Calculated properties

Task: estimate the r²SCAN+rVV10//rev-vdW-DF2 result for SiH2Cl2 adsorbed on Si-terminated Mo3Si(110) precovered with 17.0 O per nm² (surface cell area 1.35 nm²) (remark: the same calculation in rev-vdW-DF2 missed its lab check on clean surfaces; the surface itself rearranges; the layer rearranges into a lower form than its reference; it may split as it lands; the search may have missed a lower arrangement of the layer; may include a further rebuilding of the surface).
Answer: adsorption energy (negative if bound) -0.46 eV

Task: estimate the GGA-PBEsol result for the band of the symmetric C-H stretch of CH3 bonded to N (2 modes per cell) at the reacting site after the step SiMe3(NMe2) → SiMe3* + NMe2* on bare Cu(100) (1.0 nm² cell) (remark: such values missed their lab check in r2SCAN+rVV10; the product may have lower forms).
Answer: harmonic wavenumber (intensity-weighted mean) 2788 cm-1

Q: What does r²SCAN give for Ga on Si's site next to interstitial Na in alpha-quartz SiO2 (P3221) (charge 0)?
A: The Bader charge of O (one atom 1.4 Å from the defect's centre) is -1.52 e, the Bader charge of O (one atom 1.5 Å from the defect's centre) is -1.52 e, the Bader charge of Si (one atom 2.7 Å from the defect's centre) is 3.24 e, the Bader charge of O (one atom 2.7 Å from the defect's centre) is -1.49 e, the Bader charge of Si (one atom 2.8 Å from the defect's centre) is 3.25 e and the Bader charge of O (one atom 2.9 Å from the defect's centre) is -1.48 e.

Task: estimate the ωB97M-V/SMD//B3LYP-D4 result for the oxidation of the Si–Si bond in the silicon cluster model Si(SiH3)3-SiH3 by ClO⁻ in aqueous solution (multistep oxidation in 1 M etchant with 3 extra explicit solvent waters) (remark: this method missed its lab check).
Answer: electronic energy of the reactant complex relative to the separated reactants -31.7 kJ/mol, electronic energy of the intermediate relative to the separated reactants (with the bond whole) -30.5 kJ/mol, electronic energy of the second transition state relative to the separated reactants (Si-O forms, Si-Si breaks and O-Cl breaks) -17.5 kJ/mol and electronic energy of the product complex relative to the separated reactants -508.0 kJ/mol

Task: estimate the GGA-PBEsol result for the band of the torsion of CH3 bonded to Si (mixed with the rock of CH3 bonded to Si; one mode per cell) at the reacting site after the step SiMe3(NMe2) → SiMe3* + NMe2* on bare β-Ga2O3(010) (1.4 nm² cell) (remark: not checked against measurements; the product may have lower forms; less sure, as it couples to atoms that were held; rough, from few k-points).
Answer: infrared intensity (per cell, summed over both in-plane directions) 9.6 km/mol

Task: estimate the HSE result for the polar Pca2₁ phase of HfO2 with 3.12 cat.% Ba and 3.12 cat.% Mo (0 GPa, Hf30BaMoO64 quasirandom supercell, single configuration, single domain, 1-axis on the long axis, 3-axis on the polarization vector as defined from cubic fluorite) (remark: not checked against measurements; functionals disagree widely).
Answer: piezoelectric constant e33 -2.64 C/m²

Q: What does DD-PBE0 on HSE06 geometries give for a defect pair of Be at the Al position and Y at the Al position in AlN (charge 0, spin 1/2, about C1 symmetry, nucleus: Be with 4 N at 1.79 to 1.83 Å, part of the defect, 1.83 Å from the atom with the most spin)?
A: The isotropic ⁹Be hyperfine coupling a is 4.71 MHz, the axial ⁹Be hyperfine coupling b (A∥ = a + 2b) is -0.82 MHz, the quadrupole coupling eQVzz/h of ⁹Be is 0.59 MHz and the net spin on the atom (in its Voronoi cell) is -0.005 electrons.

Task: estimate the r²SCAN molecular dynamics result for the recoil ejection of HfCl3 from the surface of amorphous HfO2 with 6.7 OH per nm², then modified (added HCl: 5.0 per nm²) (outward-normal kick to the whole HfCl3 group incl. shared ligands, 4 Hf-O and 1 Cl-Hf bonds to the surface, Hf 1.85 Å below the highest atom, 1.19 nm² cell, 0 K, one trajectory, 8.154 eV recoil, departing fragment = kicked atoms plus ligands that stayed on them, minus any that broke away) (remark: may be off, as the trajectory didn't conserve energy well; a learned potential made the glass).
Answer: greatest force pulling the departing fragment back 5.58 eV/Å and rise of the departing fragment at the greatest force 0.62 Å

Task: estimate the optB88-vdW//rev-vdW-DF2 result for the reaction Si3H8* → SiH3SiH2* + SiH3* on Ni/Si-terminated NiSi(111) precovered with 2.6 PF3 per nm² (surface cell area 1.16 nm²) (remark: the same calculation in rev-vdW-DF2 missed its lab check on clean surfaces' barriers; an adsorbed state may be short-lived; the layer rearranges into a higher form than its reference, and a lower one may exist; a lower path, on which other bonds change too, may exist).
Answer: activation barrier from the adsorbed reactant 1.31 eV

Q: What does PBEsol on r²SCAN geometries give for dissolved Co in NiSi2 (Fm-3m) (rich limits set by the pure elements or spontaneous vacancies, ignoring other compounds) (remark: not checked against measurements)?
A: The equilibrium activation energy of diffusion as an interstitial, from its most stable site (Ni-rich) is 3.63 eV and the equilibrium activation energy of diffusion as an interstitial, from its most stable site (Si-rich) is 4.81 eV.

Task: estimate the r²SCAN on HSE06 geometries result for Al on Si's site next to interstitial F in 4H-SiC (P63mc) (4H polytype, charge -1, spin 1/2, on the hexagonal site of Si, about C1 symmetry, nucleus: C with 4 Si at 1.88 to 1.89 Å, 2.8 Å from the atom with the most spin) (remark: this charge is never the stable one).
Answer: net spin on the atom (in its Voronoi cell) 0.061 electrons

Task: estimate the GGA-PBEsol result for Re randomly substituted for W in W (Im-3m) (6.0 for every 100 atomic sites of the perfect crystal).
Answer: shortest distance from Re to the nearest Re 2.74 Å, shortest distance from Re to the nearest W 2.70 Å and shortest distance from W to the nearest W 2.69 Å

Q: What does PBE0-D3(BJ) on r²SCAN+rVV10 geometries give for the reaction La-O + CH3OH → La-OCH3 + H-O of one molecule with one La-O bond in amorphous La2Si2O7 (at one 2.36 Å bond picked for a low transition state, with the attacked La bonded to 6 O, and the leaving O to 1 Si and 2 La at angles of 101° and 165° to the bond) (remark: barely checked against measurements; a learned potential made the glass; other bonds change too; probably about 0.2 eV too low, to judge by coupled cluster on molecules; the search is unsure in glasses with a metal)?
A: The transition-state energy (relative to the free gas and the empty glass) is -0.55 eV and the activation barrier (from the molecule's lowest state beside the bond) is 0.46 eV.

Task: estimate the r²SCAN molecular dynamics result for the recoil ejection of SiF from the surface of Si0.5Ge0.5(100)-2×1:H (one per dimer atom) after H→F exchange at 1.6 per nm² (Si at z_top − 1.55 Å (z_top = highest atom), SiF kicked as one unit along the outward normal, bonded to the surface via 1 Si-Si and 2 Si-Ge, A = 1.22 nm², T = 0 K, 7.872 eV recoil, single trajectory).
Answer: gain in potential energy (at 107.8 fs) 6.06 eV, gain in potential energy (at 136.3 fs) 6.27 eV and gain in potential energy (at 170.8 fs) 6.49 eV

Q: What does PBE0-D3(BJ)/SMD//B3LYP-D4 with no outer waters give for the aqueous half-reaction [VO3F]²⁻ + H2O + H⁺ + e⁻ ⇌ [VOF(OH)3]²⁻ (remark: the same calculation in ωB97M-V/SMD missed its lab check; the method's mean absolute error on like measurements is 0.38 V)?
A: The standard reduction potential vs SHE is 0.29 V.

Q: What does HSE06 on r²SCAN geometries give for an O atom (bonded to 1 In and 2 Ga; 3.84 Å from the defect) at an O vacancy (charge +2; the missing O was bonded to 2 Ga and 1 Zn; nearest metals Ga at 1.9 Å, Zn at 2.1 Å, Ga at 2.6 Å, Ga at 3.4 Å and Ga at 3.4 Å) in non-crystalline In–Ga–Zn oxide with [In]:[Ga]:[Zn] = 1:4:1 (remark: such values missed their lab check; a learned potential made the glass; includes a lasting rearrangement of the glass; the sign means little, as η is near 1)?
A: The quadrupole coupling C_Q of ¹⁷O is -2.56 MHz.

Task: estimate the optB88-vdW//rev-vdW-DF2 result for the reaction Al(C2H5)(EtCp)* → Al(C2H5)* + (EtCp)* on Al-terminated Ni2Al3(10-11) (remark: the same calculation in rev-vdW-DF2 missed its lab check; an adsorbate's ring lies on the surface, and has nearly left its metal; the saddle has no imaginary mode on a rigid slab; the barrier may be too low, as DFT didn't follow the whole path).
Answer: activation barrier from the adsorbed reactant 0.01 eV

Q: What does r²SCAN+rVV10 give for a gain peak (mostly the umbrella of CH3 bonded to Si) in the infrared difference spectrum (after less before, reacting groups only, field normal to the surface, 20 cm-1 line width) of the step O-H* + SiMe3(NMe2) → O-SiMe3* + HNMe2 on amorphous InGaZnO4 with 6.9 OH per nm² (1.2 nm² cell) (remark: such values missed their lab check in r2SCAN+rVV10; one small patch, and a learned potential made the glass; the product may have lower forms)?
A: The harmonic wavenumber is 1257 cm-1.

Q: What does r²SCAN give for a defect pair of Cd at the In position and Si at the In position in InP (charge 0, Cs symmetry, local vibrational mode: the highest of 8 found about its light atoms, mainly a stretch of P-Si) (remark: further local modes may be missing)?
A: The harmonic wavenumber is 427 cm-1, the harmonic wavenumber (64-site cell, one k-point) is 430 cm-1 and the harmonic wavenumber (³⁰Si in place of ²⁸Si at the defect's Si) is 419 cm-1.

Q: What does r²SCAN with a full core hole give for an O atom (neighbours In at 2.08 Å (which has 6 O), In at 2.09 Å (5 O), Zn at 2.15 Å (5 O), Zn at 2.36 Å (5 O)) in amorphous In-Zn-O with In:Zn = 5:1 (no defects, quench #3, broadening = 1 eV, energy calibrated to expt. ZnO peak) (remark: not checked against measurements; a learned potential made the glass)?
A: The peak cross-section of the O K-edge absorption (1st of 4 peaks) is 0.86 Mb, the peak cross-section of the O K-edge absorption (2nd of 4 peaks) is 0.89 Mb, the peak cross-section of the O K-edge absorption (3rd of 4 peaks) is 0.75 Mb and the peak cross-section of the O K-edge absorption (4th of 4 peaks) is 0.42 Mb.

Task: estimate the r²SCAN result for an O atom (bonded to 2 In and 2 Zn; 2.80 Å from the defect) at an O vacancy (charge +2; the missing O was bonded to 2 In and 2 Zn; nearest metals In at 2.1 Å, Zn at 2.4 Å, In at 2.5 Å, Zn at 2.7 Å and Zn at 2.9 Å) in amorphous In-Ga-Zn oxide (In:Ga:Zn = 5:1:3) (remark: not checked against measurements; a learned potential made the glass; includes a lasting rearrangement of the glass; without the cell's charged background, about 0.2 eV higher per unit of positive charge; with the core hole its sign may differ).
Answer: initial-state O 1s binding-energy shift (relative to its element's mean in the defect-free film) 0.14 eV and initial-state O 1s binding-energy shift (relative to the same atom without the defect) 0.06 eV

Q: What does LAK on r²SCAN geometries give for an O atom (bonded to 3 In and 1 Zn; to 3 In without the defect; 2.27 Å from the defect) at interstitial H (charge -1; as a hydroxyl; nearest metals Zn at 2.4 Å, Zn at 2.6 Å, Ga at 2.7 Å, In at 2.7 Å and In at 3.0 Å) in amorphous In-Ga-Zn oxide (In:Ga:Zn = 3:2:1) (remark: such values missed their lab check; a learned potential made the glass; metals trap two of the electrons, and in HSE06 such forms are almost never as stable as charge +1; includes a lasting rearrangement of the glass; the sign means little, as η is near 1)?
A: The quadrupole coupling C_Q of ¹⁷O is -2.02 MHz.

Q: What does r²SCAN+rVV10 give for the band of the antisymmetric Ti-Cl stretch of Cl bonded to Rh and Ti (one mode per cell) at the reacting site after the step TiCl4 → TiCl3* + Cl* on clean (111) surface of rhodium (cell area 1.0 nm²) (remark: the product may have lower forms)?
A: The mean length of the stretching bonds is 2.318 Å and the Cartesian force constant between the bond's two atoms (along the bond) is 7.6 eV/Å².

Q: What does r²SCAN+rVV10 with HSE06 band edges give for Pt at the Ge position in Ge4SeS3 (P-1) (chemically ordered alloy, 2i lattice site, coordination shell of 2 S and 1 Se with mean radius 2.48 Å) (remark: a charge may not be stable; a further charge may be stable)?
A: The lowest stable charge is -4 e.

Q: What does HSE06-D3(BJ) on r²SCAN+rVV10 geometries give for 1L-ZrSe2 on polar 1L-Al2Se3 (α-In2Se3 type) (1×1 on 1×1 unit cells, polar layer strained to match, value with its dipole toward ZrSe2 minus value with it pointing away) (remark: not checked against measurements)?
A: The change in energy is 0.95 meV/Å² and the change in the electrostatic potential step (vacuum above minus below) is 3.815 V.

Q: What does G₀W₀@r²SCAN + r²SCAN relaxation energies give for Be on Y's site in YAl3N4 (Cm) (an ordered alloy) (remark: a charge may not be stable; the host's gap may be too narrow; not converged with the cell's size; not checked against measurements)?
A: The transition level above valence band (+1/0) is 1.69 eV and the transition level above valence band (0/-1) is 1.48 eV.

Q: What does harmonic transition-state theory on optB88-vdW//rev-vdW-DF2 give for the reaction Ru(chd)(CO)3* → Ru(CO)3* + chd* on Ru(10-15) precovered with 5.9 NH per nm² (1.69 nm² cell, chd: 1,3-cyclohexadiene) (remark: the same calculation in rev-vdW-DF2 missed its lab check on clean surfaces' barriers; the layer rearranges into a higher form than its reference, and a lower one may exist; an adsorbed state may be short-lived; the search may have missed a lower arrangement of the layer; DFT didn't follow the whole path; may be too fast, as any rise to the separated fragments isn't counted)?
A: The log10 of the forward rate constant in s⁻¹ (200 °C) is -2.1, the log10 of the forward rate constant in s⁻¹ (300 °C) is 0.5 and the log10 of the forward rate constant in s⁻¹ (400 °C) is 2.4.

Task: estimate the ωB97M-V/SMD//B3LYP-D4 result for the aqueous cleavage of the Si-N bond of Si(NH2)(OH)2-NH2 (a cluster model of silicon nitride) by HF with H3PO4 (3 further explicit waters, etchant at 1 mol/L, its parts already together, associative path) (remark: this method missed its lab check).
Answer: Gibbs energy of the reactant complex relative to the separated reactants (25 °C) -5.7 kJ/mol, Gibbs energy of the first transition state relative to the separated reactants (Si-O forms, 25 °C) 1.8 kJ/mol, Gibbs energy of the first intermediate relative to the separated reactants (adduct, 25 °C) -75.1 kJ/mol, Gibbs energy of the second transition state relative to the separated reactants (Si-F forms and 2 H transfers, 25 °C) -30.1 kJ/mol, Gibbs energy of the second intermediate relative to the separated reactants (adduct, 25 °C) -99.6 kJ/mol and Gibbs energy of the third transition state relative to the separated reactants (Si-O breaks, 25 °C) -44.8 kJ/mol

Task: estimate the HSE06-D3(BJ)//r²SCAN+rVV10 result for the reaction Sn(CH3)2* + F* + Al(CH3)3(g) → Sn(CH3)3* + AlF(CH3)2(g) at a top Sn atom (originally bonded to 5 O and 1 F) on fluorinated rutile SnO2(110) slab with 9.3 surface F per nm² (1.29 nm² surface cell) (remark: not checked against measurements; a state may be metastable; sensitive to the slab's thickness).
Answer: reaction energy of the ligand's uptake -0.79 eV

Q: What does HSE06 on r²SCAN geometries give for an O atom (bonded to 1 In and 3 Zn; 3.71 Å from the defect) at an O vacancy holding one H (charge -1; as H on metal; the missing O was bonded to 1 In and 3 Zn; nearest metals Zn at 1.7 Å, Zn at 1.9 Å, In at 2.1 Å, Zn at 2.6 Å and Zn at 2.9 Å) in amorphous In-Zn-O with In:Zn = 1:5 (remark: such values missed their lab check; a learned potential made the glass; it may ionize in a larger cell; metals trap two of the electrons, and in HSE06 such forms are almost never as stable as charge +1; the sign means little, as η is near 1)?
A: The quadrupole coupling C_Q of ¹⁷O is -2.57 MHz.

Q: What does optB88-vdW on rev-vdW-DF2 geometries give for an ordered monolayer of the carboxylic acid C9H18O2 (R-COOH → RCOO* + ½ H2, R = octyl) on (110) face of bare niobium (molecules packed at 3.72 per nm², 2 to a cell) (remark: not checked against measurements; noisy by about 0.05 eV)?
A: The work function of the uncoated surface is 4.70 eV.

Task: estimate the r²SCAN+rVV10 result for an N atom (in C4H13N2Si; bonded to 2 H and Si) of the adsorbed product of the step N-SiH2(NEt2)* + NH2 → N-SiH(NH2)(NEt2)* + H (earlier: SiH2(NEt2)2 binds at N-H and loses NEt2 as HNEt2) on (0001) surface of β-Si3N4 with NH2 and NH coverages of 6.0 and 6.0 nm⁻² (0.67 nm⁻² coverage) (remark: the product may have lower forms).
Answer: bond length N-H 1.01 Å, bond length N-Si 1.73 Å and height above the adsorbate-free surface's top heavy atom 2.3 Å